Computed values

| crystal | space group | case | theory | remark | result |
|---|---|---|---|---|---|
| bare GaAs(110) slab | - | etch step *AsH2 + *AsH → *As + AsH3(g) (AsH3 forming from AsH2 and a neighbouring AsH; once the site has reacted with 3 HBr), 1.35 nm² cell | HSE06-D3(BJ)//r2SCAN+rVV10 | not checked against measurements; a better way to the gas may need less; the product's form varies between like surfaces | desorption energy E_des of the volatile product 1.22 eV |
| hexagonal lanthanum oxide | No. 164 | Ti at the La position, charge +2, spin 1/2, about Cs symmetry, nucleus: La with 7 O at 2.35 to 2.83 Å, 4.98 Å from the atom with the most spin, mean of 2 alike | r2SCAN on HSE06 geometries | the isotropic part lacks core polarization | ¹³⁹La isotropic hyperfine coupling constant 2.66 MHz; anisotropic ¹³⁹La hyperfine coupling constant b (A∥ = a + 2b) 1.28 MHz |
| H interstitial near the SiO2/Si(001) interface (model 2) | - | 3.9 Å into the amorphous SiO2 from interface 1, bonded to 1 H at charge +1, bonded to 1 H at charge -1 | HSE06 | one site in one model; its rebonding leaves an atom further out short of a bond; the defect moves or rebonds away from this site; this method missed its lab check | configuration-coordinate difference ΔQ between the 0 and -1 charge states 3.1 amu^½ Å |
| m-hafnium oxide | - | complex formed by Nb at the Hf position and Lu at the Hf position, charge +1, spin 1/2, about C1 symmetry, nucleus: O with 1 Nb at 1.89 Å, 1 Hf at 2.21 Å and 1 Lu at 2.21 Å, 2.85 Å from the atom with the most spin | PBEsol on HSE06 geometries | - | ¹⁷O hyperfine coupling (Axx + Ayy + Azz)/3 -3.56 MHz; anisotropic ¹⁷O hyperfine coupling constant b (A∥ = a + 2b) -5.61 MHz; ¹⁷O NQCC -0.54 MHz; spin-up minus spin-down electron count in the atom's Voronoi cell 0.035 electrons |